Simulation summary

Compound & Symmetry & System & Theory & Result \\
\hline
CaC2 & I4/mmm & -3.6% biaxial strain in the (110) plane & GLLB-SC & harmonic mean of the directional hole effective masses 1.858 m_0 \\
AgPtF6 & R-3 & at 4 GPa & DFT-r2SCAN & volume change -7.583 % \\